{"compound": "ScAl", "space_group": "Pm-3m, #221", "system": "Os impurity, rich limits from the elemental reference phases or the onset of spontaneous vacancy formation, neglecting secondary compound phases", "method": "PBEsol on r2SCAN geometries", "remark": "the same calculation in r2SCAN missed its lab check; this route is in doubt", "Sc-rich equilibrium activation enthalpy of diffusion via V_Sc, with its most stable site as the zero of energy [eV]": 5.00, "equilibrium activation energy Q for diffusion via Sc vacancies in the Al-rich limit, measured from its lowest-energy site [eV]": 2.20}